Computed values

DFT (r2SCAN) run on antiperovskite Mg3NBi (remark: without LO-TO splitting) finished: top optical phonon = 424 cm⁻¹
DFT (r2SCAN) run on RuZrSi2 (R-3m, #166) finished: resistivity times mean free path, ρλ (in the basal plane) = 13.95 10⁻¹⁶ Ω m², resistivity times mean free path, ρλ (along c) = 19.28 10⁻¹⁶ Ω m²
DFT (LDA) run on SrPdO3 (Cmcm) finished: mean electron mass = 1.22 electron masses
DFT (r2SCAN) run on Pt3Nb (P4/mmm, #123) finished: resistivity times mean free path, ρλ (in the basal plane) = 5.229 10⁻¹⁶ Ω m², resistivity times mean free path, ρλ (along c) = 12.32 10⁻¹⁶ Ω m²